r2SCAN on HSE06 geometries predicts that S on P's site next to a vacancy of Ga in zinc-blende GaP (space group F-43m) (charge -1, spin 1/2, about Cs symmetry, nucleus: P with 4 Ga at 2.36 to 2.38 Å, 3.95 Å from the atom with the most spin, mean of 2 alike) (remark: the isotropic part lacks core polarization) has an isotropic ³¹P hyperfine coupling a of 21.5 MHz and an axial ³¹P hyperfine coupling b (A∥ = a + 2b) of 9.63 MHz.